triclinic Cu₂InAlSe₃S [#1], neutral Cu vacancy by r2SCAN meta-GGA => total magnetic moment change ΔM upon vacancy formation 0.00 μB
orthorhombic Li₂BeO₂ [#33], neutral O vacancy by r2SCAN meta-GGA => total magnetic moment change ΔM upon vacancy formation 0.00 μB
tetragonal BaMn₄O₈ [#87], neutral O vacancy by r2SCAN meta-GGA => total magnetic moment change ΔM upon vacancy formation 1.38 μB
BaIr2 [P4132], neutral Ir vacancy by r2SCAN meta-GGA => total magnetic moment change ΔM upon vacancy formation 0.00 μB